crystal & space group & theory & remark & result \\
\hline
ordered Zn0.75Cd0.25Se0.25S0.5Te0.25 & #8 & SOGGA & - & hole eff. mass (directional harmonic avg.) 0.250 m0 \\
CaSnTe2 & #166 & PBEsol & - & hole eff. mass (directional harmonic avg.) 0.221 m0; Hill shear modulus 24.70 GPa; polycrystalline Young's modulus (Hill) 62.25 GPa; single-crystal elastic constant C11 72.81 GPa; single-crystal elastic constant C12 21.02 GPa \\
KCdSb & P63/mmc & mBJ & - & hole eff. mass (directional harmonic avg.) 0.132 m0 \\
Sr3Al2S6 & #139 & r2SCAN & doubtful: the gap is so narrow that the bands may be inverted & hole eff. mass (directional harmonic avg.) 0.517 m0 \\